hybrid DFT (HSE06) predicts that the C3Ti2W2(010) surface (space group C2/m) (7.6 Å thick film) has a vacuum work function of 3.62 eV. DFT-PBEsol predicts that the Sc3Zr(0001) surface (space group P6_3/mmc) (5.1 Å thick film) has a vacuum work function of 3.81 eV. DFT (r2SCAN) predicts that the (110) surface of AuAg4 (space group I4/mmm) (8.1 Å film) has a vacuum work function of 4.24 eV. DFT-PBEsol gives the Ba2Cu4Zn5(001) surface (space group C2/m) (18.7 Å thick film) a vacuum work function of 3.22 eV. DFT-PBEsol gives the (110) surface of Ba2SrZn (space group P4mm) (5.7 Å film) a vacuum work function of 2.50 eV. DFT (r2SCAN) predicts that the Hf5RhSb2(101) surface (space group I4/mcm) (7.3 Å thick film) has a vacuum work function of 3.70 eV. DFT (LDA) predicts that the Sb4Se3Te3(001) surface (space group Immm) (10.8 Å thick film) has a vacuum work function of 4.59 eV. hybrid DFT (HSE06) gives the B19 PtTi(110) surface (space group Pmma) (8.2 Å thick film) a vacuum work function of 4.32 eV. BEEF-vdW gives the TiW(110) surface (space group Cmme) (6.4 Å thick film) a vacuum work function of 3.99 eV. hybrid DFT (HSE06) predicts that the Ca8InMg2(010) surface (space group Imm2) (8.8 Å thick film) has a vacuum work function of 2.88 eV. r2SCAN+rVV10 predicts that the Co3Ni(11-20) surface (space group R-3m) (6.1 Å thick film) has a vacuum work function of 4.57 eV. DFT-PBEsol predicts that the NiPtY(10-10) surface (space group P-62m) (5.9 Å thick film) has a vacuum work function of 3.51 eV. rVV10 predicts that a two-dimensional crystal of BrDyS (space group Pmmn) (number of layers: 2) (remark: doubtful: the run may have ended in a false, metastable or unconverged electronic or spin state) has a vacuum work function of 6.49 eV. DFT (r2SCAN) predicts that the (101) surface of PdNi4 (space group I4/mmm) (10.1 Å film) has a vacuum work function of 4.38 eV. DFT-PBEsol predicts that the C2MoU(001) surface (space group Pnma) (16.5 Å thick film) has a vacuum work function of 4.80 eV. DFT (r2SCAN) predicts that the InIr2U2(100) surface (space group P4/mbm) (3.8 Å thick film) has a vacuum work function of 3.12 eV.